DFT results

Re2N in P63/mmc, neutral B interstitial, 24-atom cell
functional: DFT-PBEsol
average DOS within approximately ±0.4 eV of the Fermi level: 0.393 states/eV per atom

ZnO in P42/mnm, neutral O vacancy, under +3% of biaxial strain in the (001) plane, 32-atom cell
functional: HSE03
theoretical maximum bandgap in the neighbourhood of the Fermi energy: 2.397 eV
theoretical HOMO-LUMO energy gap ΔE_HL: 2.397 eV
experimental value: undoped ZnO (phase not stated): band gap = 3.37 eV (direct, bulk, approximate)

rhombohedral SmNaS2 in #166, (11-20) face, 4.0 Å film
functional: DFT (LDA)
work function φ: 4.62 eV

monoclinic NbTaN2 in #6, neutral tantalum monovacancy (VTa) (site 3 of 3), 24-atom cell, from the pure elements
functional: DFT (LDA)
remark: doubtful: it includes the strain energy of another functional's geometry
formation enthalpy: 5.17 eV

cubic Al4As3P in #215
functional: r2SCAN+D3(BJ)
remark: doubtful: it includes the strain energy of another functional's geometry
excess enthalpy over a mechanical mixture of F-43m AlAs and F-43m AlP: 4.856 meV/atom

Fe2CoNi in P4/mmm, (110) surface, 8.1 Å film
functional: DFT-r2SCAN
remark: doubtful: it includes the strain energy of another functional's geometry
surface energy σ: 2.04 J/m^2

cubic BiTl in #216, (110) face, 12.4 Å film
functional: DFT (LDA)
remark: doubtful
average DOS within approximately ±0.2 eV of the Fermi level: 0.231 states/eV per atom

rock-salt TiN in #225, (110) face, 8.9 Å film
functional: DFT-PBEsol
surface energy σ: 2.93 J/m^2

trigonal Pt2Se3Te in #156
functional: DFT (LDA)
average DOS within approximately ±0.4 eV of the Fermi level: 0.591 states/eV per atom

wurtzite MgTe, (10-10) face, 11.9 Å film
functional: HSE06@PBE
ionisation energy: 6.34 eV

monoclinic GaInSeTe in #8, ultrathin sheet, 1 layer
functional: PBE+D3(BJ)
energy of cleavage: 0.31 J/m^2

hexagonal Nb2TaN3 in #187, neutral niobium antisite on the tantalum site (NbTa), 24-atom cell, from the pure elements
functional: DFT-PBE
formation enthalpy: -0.01 eV

rutile VO2 in P42/mnm, (100) surface, 11.3 Å film
functional: DFT-r2SCAN
magnetization M: 0.33 μB/atom

orthorhombic Al4PAs2Sb in #25, neutral antimony monovacancy (VSb), 32-atom cell
functional: mBJ
total spin magnetic moment of the cell: 1 μB

trigonal MnSiSb2 in #156
functional: DFT-PBEsol
ΔE_f: 0.39 eV atom⁻¹

Ti2CSn MAX phase in P63/mmc, Ge substituting for Sn, under +1.6% of biaxial strain in the (0001) plane (on the ordered crystal's own axes), 1 in 8
functional: r2SCAN+D3(BJ)+SOC
average DOS within approximately ±0.4 eV of the Fermi level: 0.463 states/eV per atom

zinc-blende AlP in #216, (110) face, 7.8 Å film
functional: revPBE+D3(BJ)
EA: 4.21 eV

monoclinic Sb2S2Te in #12
functional: DFT (LDA)
highest zone-center phonon frequency of the computed cell: 253.7 cm^-1

Bi3SbTe6, neutral antimony antisite on the bismuth site (SbBi) (site 2 of 3) in a sheet, 20-atom cell, from the pure elements
functional: DFT-PBE
formation enthalpy: 0.27 eV

gamma-GaSe in R3m, neutral Ga vacancy (site 1 of 2), 28-atom cell
functional: vdW-DF-C09
remark: doubtful
total spin magnetic moment of the cell: 0.243 μB
largest on-site spin moment: 0.070 μB

trigonal GaIn2PAs2 in #156, (11-20) face, 8.3 Å film
functional: DFT-HSE06
theoretical VBM–CBM gap: 1.82 eV

rhombohedral CuCoHf2Ge2 in #160
functional: PET-OMat-S (machine-learned potential)
ΔE_f: -0.52 eV atom⁻¹

monoclinic Zn3Cd2O5 in #8, chlorine at the oxygen position (ClO) (site 2 of 5), 1 in 15
functional: WC
remark: doubtful: it includes the strain energy of another functional's geometry
substitution energy E_sub: 1.24 eV

cubic TiZrBa2O6 in #225, neutral zirconium monovacancy (VZr), 40-atom cell, from the pure elements
functional: MACE-MPA-0 (machine-learned potential)
formation enthalpy: 14.41 eV